Computed values

[DFT (PBEsol)] Sc4PTe4 (C2/m, monoclinic): electronic DOS in a window of about ±0.2 eV centered on the Fermi energy = 0.337 states/eV per atom
[HISS+SOC] Ca2Cu3Sb (R-3m): electronic DOS in a window of about ±0.2 eV centered on the Fermi energy = 0.410 states/eV per atom
[DFT (PBEsol)] Sr2Mn2OTe2F2 (I4/mmm, tetragonal), in the unit cell of Sr2Mn2OSe2F2: electronic DOS in a window of about ±0.2 eV centered on the Fermi energy = 0.203 states/eV per atom, maximum spin magnetic moment on a single atom = 3.532 Bohr magnetons
[MGGAC] intermetallic NiAl (Amm2, orthorhombic), in the unit cell of AgAl: electronic DOS in a window of about ±0.2 eV centered on the Fermi energy = 0.534 states/eV per atom
[WC] intermetallic Ti6InGa (P-6m2, hexagonal): electronic DOS in a window of about ±0.2 eV centered on the Fermi energy = 0.976 states/eV per atom
[DFT (PBEsol)] intermetallic Ta4Nb3 (I4/mmm, tetragonal): electronic DOS in a window of about ±0.2 eV centered on the Fermi energy = 1.384 states/eV per atom, Hill-averaged shear modulus GH = 55.39 GPa, Hill-averaged Young's modulus = 151.9 GPa, elastic tensor component C11 = 279.7 GPa, elastic tensor component C12 = 155.4 GPa, elastic tensor component C13 = 155.9 GPa
[DFT (r2SCAN)] Ca2AgSi (Fm-3m): electronic DOS in a window of about ±0.2 eV centered on the Fermi energy = 0.397 states/eV per atom, average Fermi velocity = 5.476 10⁵ m/s, direction-averaged Drude plasma frequency = 4.123 eV, ρ0λ averaged over transport directions = 16.93 10⁻¹⁶ Ω m²
[hybrid DFT (HSE06)] intermetallic InLa2 (Cmcm, orthorhombic): electronic DOS in a window of about ±0.2 eV centered on the Fermi energy = 0.786 states/eV per atom